Calculated properties

NbWTi2O8 (P2/m), -1% biaxial strain in the (010) plane
functional: RPBE
calculated band gap: 0.0 eV

cristobalite-type boron arsenate (I$\bar{4}$), +1.5% biaxial strain in (110), no Poisson relaxation
functional: GGA-PBEsol
mean distance to the nearest neighbour: 1.516 Å
shortest distance from O to its first shell of neighbours: 1.476 Å
longest distance from O to its first shell of neighbours: 1.476 Å

fluorite-type nickel disilicide, [001] axis strained uniaxially by -3%
functional: r²SCAN
remark: without LO-TO splitting
highest zone-center phonon: 373 cm-1

GeSi2N4 (P21/m), +1.6% biaxial strain in the (001) plane
functional: GGA-PBE
longest distance from N to its first shell of neighbours: 1.877 Å
strain normal to the (001) plane: -1.153 %

SnNiAs$_{2}$ (R3m)
functional: GGA-PBE
density of states within about 0.2 eV of the Fermi level: 0.629 states/eV per atom
mean Fermi velocity: 5.135 10⁵ m/s

CoPtNi6 (P4/mmm)
functional: GGA-PBE
magnetic moment: 0.8 μB/atom

TiSi3O8 (I-42d), I212121 order
functional: HSE
remark: doubtful: it includes the strain energy of another functional's geometry
energy relative to the P-4m2 order: -13.58 meV/atom

BaLaTi2O6 (Fm-3m), +2.25% shear strain between [001] and [110]
functional: DFT-LDA
calculated band gap: 0.0 eV

In$_{4}$SbAs$_{3}$ (P$\bar{4}$3m)
functional: GGA-PBEsol
remark: doubtful; without LO-TO splitting
highest zone-center phonon: 204 cm-1

Al$_{16}$Ni$_{3}$Gd$_{4}$ (P4/mmm)
functional: PBE+U
largest spin moment on one atom: 6.920 μB

VMoS$_{4}$, isolated sheet, in-plane uniaxial ε = +2%, ⊥ shortest lattice translation
functional: MACE-MPA-0 (machine-learned potential)
energy relative to the unstrained cell: 4.011 meV/atom
uniaxial stress, positive in tension: 2.182 N/m

MoSnS$_{5}$ (Pmn2$_{1}$)
functional: GGA-PBE
remark: doubtful: it includes the strain energy of another functional's geometry
formation energy: -0.1 eV/atom

titanium orthosilicate (P2), +2% equibiaxial strain in (010)
functional: rigid-ion Morse (force field)
volume: 16 Å³/atom

ZnHgTe$_{2}$ (P$\bar{4}$m2)
functional: PBE+D3(BJ)
volume: 32 Å³/atom

BaCaF4 (R-3m), +1.5% biaxial strain in the (11-20) plane, other dimensions held
functional: GGA-PBEsol
electron effective mass: 0.50 m_e

matlockite-type yttrium oxychloride, +1.5% equibiaxial strain in (001)
functional: rev-vdW-DF2
remark: doubtful
hole mass (harmonic mean over directions): 0.936 m_e

O3-type sodium chromium disulfide, -3% biaxial strain in (0001), no Poisson relaxation
functional: GGA-PBEsol
lowest optical phonon at the zone centre (negative if imaginary): 159.2 cm⁻¹

NiTiGeSi (Pmn2$_{1}$)
functional: PET-OMat-S (machine-learned potential)
volume: 14 Å³/atom

Ba2TiSnO6 (P4/mmm), +1.5% biaxial strain in the (001) plane, other dimensions held
functional: DFT-LDA
calculated band gap: 2.1 eV

HfSi$_{4}$C$_{5}$ (I$\bar{4}$)
functional: revPBE+SOC
remark: doubtful: it includes the strain energy of another functional's geometry
formation energy: -0.2 eV/atom

ScIn2N3 (Cmc21), -1% uniaxial strain along [001]
functional: GGA-PBEsol
energy relative to the unstrained cell: 0.460 meV/atom
uniaxial stress, positive in tension: -0.958 GPa

Hf3ZrMo8 (R3m)
functional: PET-OMAD-S (machine-learned potential)
volume: 18 Å³/atom

CdMgSiGeO$_{6}$ (R3), +0.75% equibiaxial strain in (0001)
functional: GGA-PBE
electron effective mass: 0.29 m_e

Pb3ZrTi2O9 (Pm), -0.8% uniaxial strain along [001]
functional: GGA-PBE
calculated band gap: 1.9 eV